DFT results

compound  symmetry  system  functional  density of states within about 0.2 eV of the Fermi level [states/eV per atom]
W8Cr  I4/mmm  (100) surface, 9.4 Å film  HISS  0.526